Calculated properties

MnAuZn2 (I-4m2), (100) surface, 8.0 Å film
functional: HSE12s
work function φ: 4.2 eV